[r2SCAN+rVV10] rhombohedral Cs₄PCl (R-3m): mean Bader basin volume (Cs) = 44.0 Å³, mean Bader basin volume (P) = 52.3 Å³, mean Bader basin volume (Cl) = 40.9 Å³
[DFT (r2SCAN)] monoclinic Ru₅Cr (Cm): mean Bader basin volume (Cr) = 9.9 Å³, mean Bader basin volume (Ru) = 14.1 Å³
[r2SCAN+rVV10] tetragonal Bi₃Ca₄Ba₂F₂ (I4/mmm): mean Bader basin volume (Ba) = 33.2 Å³, mean Bader basin volume (Ca) = 14.7 Å³, mean Bader basin volume (Bi) = 55.2 Å³, mean Bader basin volume (F) = 16.5 Å³
[DFT (r2SCAN)] rocksalt silver monobromide: mean Bader basin volume (Ag) = 20.1 Å³, mean Bader basin volume (Br) = 28.3 Å³
[r2SCAN+rVV10] rhombohedral Sc₃C₂ (R-3m): mean Bader basin volume (Sc) = 14.7 Å³, mean Bader basin volume (C) = 19.6 Å³
[r2SCAN+U] trigonal IrFeSrO₆ (P312): mean Bader basin volume (Sr) = 17.6 Å³, mean Bader basin volume (Fe) = 7.0 Å³, mean Bader basin volume (Ir) = 10.6 Å³, mean Bader basin volume (O) = 14.5 Å³
[DFT (r2SCAN)] cubic In₂LaCa (Fm-3m): mean Bader basin volume (Ca) = 15.6 Å³, mean Bader basin volume (La) = 26.5 Å³, mean Bader basin volume (In) = 38.5 Å³
[DFT (r2SCAN)] Zr5CAs3 (P63/mcm): mean Bader basin volume (Zr) = 14.4 Å³, mean Bader basin volume (C) = 13.4 Å³, mean Bader basin volume (As) = 23.7 Å³
[r2SCAN+rVV10] K5AgO2Cl2 (Cmmm): mean Bader basin volume (K) = 21.0 Å³, mean Bader basin volume (Ag) = 29.2 Å³, mean Bader basin volume (O) = 16.7 Å³, mean Bader basin volume (Cl) = 39.2 Å³
[r2SCAN+rVV10] rhombohedral Sn₂EuI₆ (R-3m): mean Bader basin volume (Eu) = 21.7 Å³, mean Bader basin volume (Sn) = 25.4 Å³, mean Bader basin volume (I) = 49.9 Å³
[DFT (r2SCAN)] cubic InRa₂SbO₆ (Fm-3m): mean Bader basin volume (Ra) = 24.2 Å³, mean Bader basin volume (In) = 11.3 Å³, mean Bader basin volume (Sb) = 8.9 Å³, mean Bader basin volume (O) = 13.2 Å³
[r2SCAN+rVV10] RbInSe2 (C2/c): mean Bader basin volume (Rb) = 29.5 Å³, mean Bader basin volume (In) = 20.7 Å³, mean Bader basin volume (Se) = 41.1 Å³
[DFT (r2SCAN)] monoclinic TaLaN₃ (Cm): mean Bader basin volume (La) = 18.2 Å³, mean Bader basin volume (Ta) = 10.6 Å³, mean Bader basin volume (N) = 13.1 Å³
[r2SCAN+rVV10] monoclinic TlRbGeSe₃ (C2/m): mean Bader basin volume (Rb) = 28.8 Å³, mean Bader basin volume (Tl) = 32.2 Å³, mean Bader basin volume (Ge) = 15.6 Å³, mean Bader basin volume (Se) = 36.9 Å³
[r2SCAN+rVV10] cubic In₈As₇P (F-43m): mean Bader basin volume (In) = 23.1 Å³, mean Bader basin volume (As) = 32.6 Å³, mean Bader basin volume (P) = 30.8 Å³
[r2SCAN+U] Ca2CoReO6 (P21/c): mean Bader basin volume (Ca) = 11.3 Å³, mean Bader basin volume (Co) = 9.0 Å³, mean Bader basin volume (Re) = 9.2 Å³, mean Bader basin volume (O) = 12.5 Å³
[DFT (r2SCAN)] orthorhombic GaPtPd (Pnma): mean Bader basin volume (Pd) = 15.6 Å³, mean Bader basin volume (Pt) = 18.2 Å³, mean Bader basin volume (Ga) = 10.6 Å³
[DFT (r2SCAN)] SrPt4Ge12 (Im-3): mean Bader basin volume (Sr) = 18.6 Å³, mean Bader basin volume (Pt) = 22.5 Å³, mean Bader basin volume (Ge) = 18.2 Å³
[DFT (r2SCAN)] cubic Rh₃Co (Pm-3m): mean Bader basin volume (Co) = 10.1 Å³, mean Bader basin volume (Rh) = 14.3 Å³
[DFT (r2SCAN)] trigonal TlCsSeO₃ (P-3m1): mean Bader basin volume (Cs) = 34.7 Å³, mean Bader basin volume (Tl) = 29.1 Å³, mean Bader basin volume (Se) = 19.4 Å³, mean Bader basin volume (O) = 16.8 Å³
[DFT (r2SCAN)] monoclinic ZnH₄C₄O₄ (zinc succinate) (C2): mean Bader basin volume (Zn) = 11.1 Å³, mean Bader basin volume (H) = 6.6 Å³, mean Bader basin volume (C) = 6.7 Å³, mean Bader basin volume (O) = 16.7 Å³
[DFT (r2SCAN)] Li2Ti3O7 (P21/m): mean Bader basin volume (Li) = 3.2 Å³, mean Bader basin volume (Ti) = 7.0 Å³, mean Bader basin volume (O) = 14.7 Å³
[DFT (r2SCAN)] Ru2HfGa (P4/mmm): mean Bader basin volume (Ru) = 18.2 Å³, mean Bader basin volume (Hf) = 12.2 Å³, mean Bader basin volume (Ga) = 12.1 Å³
[DFT (r2SCAN)] Sr3OS2 (C2/c): mean Bader basin volume (Sr) = 18.8 Å³, mean Bader basin volume (O) = 21.7 Å³, mean Bader basin volume (S) = 34.0 Å³